First-principles data

At the GGA-PBE level, Cr4Ir7Ge6 (Im-3m, no. 229) shows a unit-cell edge length a of 8.047 Å.